Computed values

When Ba$_2$AlGeP in P2$_1$/m (T/K = 600) is calculated with r²SCAN+rVV10, the upper cut-off frequency enclosing 50% of the integrated spectral thermal conductivity κ(ω) is 35 cm⁻¹ and the upper cut-off frequency enclosing 90% of the integrated spectral thermal conductivity κ(ω) is 104 cm⁻¹.
When ZnIn$_2$SnAs$_4$ in I$\bar{4}$2m (T/K = 600) is calculated with r²SCAN+rVV10, the upper cut-off frequency enclosing 50% of the integrated spectral thermal conductivity κ(ω) is 35 cm⁻¹ and the upper cut-off frequency enclosing 90% of the integrated spectral thermal conductivity κ(ω) is 86 cm⁻¹.
When La2CoGaO6 in R-3 (at 300 K) is calculated with r²SCAN+U, the upper cut-off frequency enclosing 50% of the integrated spectral thermal conductivity κ(ω) is 87 cm⁻¹ and the upper cut-off frequency enclosing 90% of the integrated spectral thermal conductivity κ(ω) is 332 cm⁻¹.
When Bi$_2$OSe$_2$ in Cmc2$_1$ (T/K = 300) is calculated with r²SCAN+rVV10, the upper cut-off frequency enclosing 50% of the integrated spectral thermal conductivity κ(ω) is 26 cm⁻¹ and the upper cut-off frequency enclosing 90% of the integrated spectral thermal conductivity κ(ω) is 119 cm⁻¹.
We ran r²SCAN on 1:2 ordered perovskite Ba$_3$MgTa$_2$O$_9$ (T/K = 600) and found that its upper cut-off frequency enclosing 50% of the integrated spectral thermal conductivity κ(ω) is 72 cm⁻¹ and its upper cut-off frequency enclosing 90% of the integrated spectral thermal conductivity κ(ω) is 324 cm⁻¹.
We ran r²SCAN+U on Mg$_{30}$NiFeO$_{32}$ in P4/mmm (T/K = 300) and found that its upper cut-off frequency enclosing 50% of the integrated spectral thermal conductivity κ(ω) is 75 cm⁻¹ and its upper cut-off frequency enclosing 90% of the integrated spectral thermal conductivity κ(ω) is 315 cm⁻¹.
We ran r²SCAN+rVV10 on Cu$_2$MoSe$_4$ in I$\bar{4}$2m (T/K = 600) and found that its upper cut-off frequency enclosing 50% of the integrated spectral thermal conductivity κ(ω) is 42 cm⁻¹ and its upper cut-off frequency enclosing 90% of the integrated spectral thermal conductivity κ(ω) is 90 cm⁻¹.
We ran r²SCAN on La$_2$MnAgAs$_2$O$_2$ in P$\bar{4}$m2 (T/K = 300) and found that its upper cut-off frequency enclosing 50% of the integrated spectral thermal conductivity κ(ω) is 58 cm⁻¹ and its upper cut-off frequency enclosing 90% of the integrated spectral thermal conductivity κ(ω) is 348 cm⁻¹.
When IrP$_2$O$_7$ in P$\bar{1}$ (T/K = 300) is calculated with r²SCAN, the upper cut-off frequency enclosing 50% of the integrated spectral thermal conductivity κ(ω) is 57 cm⁻¹ and the upper cut-off frequency enclosing 90% of the integrated spectral thermal conductivity κ(ω) is 160 cm⁻¹.
When Ca$_2$CrNbO$_6$ in P2$_1$/c (T/K = 300) is calculated with r²SCAN+U, the upper cut-off frequency enclosing 50% of the integrated spectral thermal conductivity κ(ω) is 82 cm⁻¹ and the upper cut-off frequency enclosing 90% of the integrated spectral thermal conductivity κ(ω) is 235 cm⁻¹.
When Ba$_2$CuUO$_6$ in I4/m (T/K = 300) is calculated with r²SCAN, the upper cut-off frequency enclosing 50% of the integrated spectral thermal conductivity κ(ω) is 94 cm⁻¹ and the upper cut-off frequency enclosing 90% of the integrated spectral thermal conductivity κ(ω) is 468 cm⁻¹.
When CaCu$_3$Fe$_2$Sb$_2$O$_{12}$ in Pn$\bar{3}$ (T/K = 600) is calculated with r²SCAN+U, the upper cut-off frequency enclosing 50% of the integrated spectral thermal conductivity κ(ω) is 75 cm⁻¹ and the upper cut-off frequency enclosing 90% of the integrated spectral thermal conductivity κ(ω) is 176 cm⁻¹.